Simulation summary

## BaSr3Zn2 (P4mm)
r2SCAN meta-GGA results
electronic DOS g(E<sub>F</sub>): 0.57 per eV per atom
Sommerfeld constant without mass enhancement: 8.04 mJ/(mol K²)

## tetragonal FrAuBr<sub>2</sub>Cl (I4/mmm)
r²SCAN+rVV10 shifted to the HSE06 gap results
direct optical absorption coefficient α at λ = 589 nm: 40 per μm

## rhombohedral Cs<sub>3</sub>K<sub>3</sub>HgF<sub>8</sub> (R-3m)
r2SCAN meta-GGA results
electric field gradient V<sub>zz</sub> at Hg: 6.24 ×10²¹ V/m²
EFG asymmetry (Hg): 0.00
modulus of the mercury nuclear quadrupole coupling e²Qq/h: 58.4 MHz
maximum mercury nuclear quadrupole resonance (NQR) frequency: 29.2 MHz

## orthorhombic Ti<sub>4</sub>Mn<sub>3</sub>Ru (Pmmm)
r²SCAN with spin–orbit coupling results
MAE per unit volume: 0.0074 MJ/m³
magnetic anisotropy energy (MAE): 0.0017 meV per magnetic atom